(100) In2GaAl2Sb5 surface (#119), 6.7 Å slab by DFT (r2SCAN) → calculated electronic band gap 0.25 eV
Ba2Ge2AsP3 (#5) by DFT (r2SCAN) → polycrystalline transverse sound velocity 2.279 km/s, θ_D^el 253.6 K
Cd2HfTiO6 (#146) by DFT-PBEsol (remark: doubtful) → hole eff. mass (directional harmonic avg.) 1.337 m₀
BaSrLa2Co4O10 (#139) by DFT (r2SCAN) (remark: doubtful: the cells may be in different spin or electronic states, so their differences needn't come from the stated change) → D_calc 6.335 g/cm³, mean nearest-neighbour (NN) spacing 2.120 Å, lattice parameter along the a axis 5.538 Å, lattice parameter c 15.36 Å, average nearest-neighbor distance around Ba (CN = 12) 2.931 Å, average nearest-neighbor distance around Sr (CN = 12) 2.916 Å
La8Rh5Co (#82), Pd-on-Rh substitution (PdRh) (site 1 of 2), 1/10 substitution by hybrid DFT (HSE06) → substitution energy E_sub -0.18 eV
InSb5Te9 (#1), neutral missing Te atom (VTe) (site 3 of 9), 30-site supercell, all Δμ = 0 relative to the elemental phases by rVV10 → defect formation enthalpy ΔH_f 1.52 eV
Ta12Sn3Au (#202) by hybrid DFT (HSE06) → enthalpy of formation -0.09 eV per atom
BaCoGa6 (#123) by DFT (r2SCAN) → lattice parameter along the a axis 4.306 Å
Zr4NbC2N3 (#160) by hybrid DFT (HSE06) → electronic DOS in a window of about ±0.4 eV centered on the Fermi energy 0.204 states/eV per atom
chalcopyrite CdSiAs2 (I-42d), Ga substituting for Cd, 1 in 10 by hybrid DFT (HSE06) → calculated maximum gap around the Fermi energy 1.159 eV, calculated E_LUMO − E_HOMO 0.000 eV [expt.: undoped CdSiAs2 (I-42d): band gap 1.6 eV]
(110) InGa2Sb3 surface (#36), 8.6 Å slab by vdW-DF-cx (remark: doubtful: it includes the strain energy of another functional's geometry) → surface energy σ 0.51 J m⁻²
Sc2TiMnSi2 (#115) by PET-OMat-S (machine-learned potential) → c44 66.31 GPa, ν (Hill average) 0.287